DFT results

ScZrGa2Ge2 (Amm2)
functional: PET-OMAD-S (machine-learned potential)
bulk modulus: 94 GPa

NiCoFe (#156), (11-20)-oriented surface, film 4.0 angstroms in thickness
functional: PBE
work function: 4.7 eV

Zr3CN (R3c), P substituting for N, 1 in 6
functional: PBE
remark: doubtful: it includes the strain energy of another functional's geometry
substitution energy: 1.5 eV

SnCu2Ag (#187)
functional: LDA
density of states within about 0.2 eV of the Fermi level: 0.397 states/eV per atom
mean Fermi velocity: 9.820 10⁵ m/s
elastic constant C11: 109.7 GPa
elastic constant C12: 116.3 GPa
elastic constant C13: 81.89 GPa
elastic constant C33: 165.0 GPa

AlGa2InP4 (#8)
functional: PBEsol
lattice constant a: 14.58 Å
lattice constant b: 3.915 Å
lattice constant c: 6.777 Å
density: 3.924 g/cm³
mean distance to the nearest neighbour: 2.378 Å
β of the conventional cell: 117.6 °

WMoSe3Te (C2/m), sheet, 2 layers
functional: r²SCAN+D3(BJ)
hole mass (harmonic mean over directions): 1.109 m_e

zincblende tin carbide, (110)-oriented surface, hydrogen-terminated film, 5.3 Å thick
functional: HSE06@PBE
ionization potential: 5.2 eV

CoFeB (#69), (110)-oriented surface, film 5.3 angstroms in thickness
functional: PBEsol
density of states within about 0.2 eV of the Fermi level: 0.907 states/eV per atom
spin polarisation near the Fermi level: -41.34 %
largest spin moment on one atom: 2.547 μB

ordered Sc0.8In0.2N (#71), neutral N monovacancy (V_{N}) (site 2 of 3), calculated in a cell of 30 atoms
functional: PBE
mean outward shift of the defect site's first shell of neighbours: 0.057 Å
largest shift of a host atom: 0.143 Å

orthorhombic calcium chloride (#58), (010)-oriented surface, film 13.0 angstroms in thickness
functional: PBEsol
ionization potential: 7.8 eV

Sn3PbSe2S2 (P4/mmm)
functional: r²SCAN
density: 6.155 g/cm³
mean distance to the nearest neighbour: 2.977 Å
lattice constant a: 5.965 Å
lattice constant c: 5.955 Å
mean distance from Se to its 6 nearest neighbours: 2.981 Å
mean distance from S to its 6 nearest neighbours: 2.981 Å

ordered In0.5Ga0.5S (#186), two-dimensional (2D) nanosheet, 1L
functional: PBE+D3(BJ)
remark: doubtful
electron affinity: 4.5 eV

SnPbO2 (#74), (110)-oriented surface, film 3.9 angstroms in thickness
functional: HSE06@PBE
calculated band gap: 2.2 eV

Ti2CN (#166), neutral N monovacancy (V_{N}), 28-atom simulation cell, with respect to the elemental phases
functional: PBE
defect formation energy: 2.3 eV

NbTiO4 (#65), neutral Ti monovacancy (V_{Ti}), calculated in a cell of 24 atoms
functional: LDA
remark: doubtful
density of states within about 0.4 eV of the Fermi level: 0.000 states/eV per atom

ZrTi2N2O (I4mm), (110) surface, 6.6 Å film
functional: revPBE
density of states within about 0.2 eV of the Fermi level: 0.411 states/eV per atom

HfSeS (#12)
functional: r²SCAN+rVV10
remark: doubtful: it includes the strain energy of another functional's geometry
energy of mixing from HfS2 and HfSe2 in the P-3m1 structure: 0.283 meV/atom

Al3AsSb2 (#156)
functional: MACE-MPA-0+D3(BJ) (machine-learned potential)
volume: 27 Å³ per atom

PtZnF6 (#148), Sb replacing Zn (Sb_{Zn}), site fraction 1/4
functional: PBEsol
lattice constant a: 5.080 Å
lattice constant c: 14.09 Å
mean distance from the doped site to its 6 nearest neighbours: 2.159 Å
change in volume per atom: 5.789 %

ordered Sn0.25Si0.25Ge0.5 (#156)
functional: PBE
calculated gap between filled and empty levels: 0.063 eV

ordered Zr0.2Ti0.8N (#87), (001)-oriented surface, film 8.7 angstroms in thickness
functional: PBEsol
remark: doubtful: it includes the strain energy of another functional's geometry
surface energy: 1.5 J/m²

WMo2S3Se3 (Cm), sheet, 1 layer
functional: LDA
remark: doubtful
ionization potential: 5.7 eV

SnGeF4 (C2221)
functional: HSE06
calculated band gap: 4.7 eV

AlGaNAs (#156)
functional: r²SCAN
volume: 16 Å³ per atom

rocksalt titanium monocarbide (#225), (001)-oriented surface, film 8.6 angstroms in thickness
functional: MEAM (force field)
surface energy: 3.0 J/m²
lab value: TiC (Fm-3m): mean surface energy = 1.19 J/m² (polycrystal)

ordered PtGe0.5Si0.5 (#31), (100)-oriented surface, film 7.3 angstroms in thickness
functional: WC
density of states within about 0.2 eV of the Fermi level: 0.425 states/eV per atom

NbScN2Br2 (#25)
functional: MACE-MPA-0+D3(BJ) (machine-learned potential)
energy of formation: -1.5 eV per atom

theta-CuAl2, neutral Al monovacancy (V_{Al}), Al-rich limit, 24-atom supercell
functional: vdW-DF-C09
remark: doubtful: it includes the strain energy of another functional's geometry
defect formation energy: 1.6 eV

ordered NbW0.5Mo1.5 (#35)
functional: PET-OMat-S (machine-learned potential)
remark: without LO-TO splitting
top optical phonon: 244 cm⁻¹

AlGa3As2Sb2 (#156), (11-20)-oriented surface, film 8.4 angstroms in thickness
functional: PBE
mean distance to the nearest neighbour: 2.515 Å
distance between the film's outermost nuclei: 7.218 Å
shortest distance between two atoms: 2.442 Å

FeSi-type manganese monosilicide, (001)-oriented surface, film 4.5 angstroms in thickness
functional: PBE
work function: 4.4 eV

TaVC2 (#166)
functional: MACE-MPA-0 (machine-learned potential)
volume: 10 Å³ per atom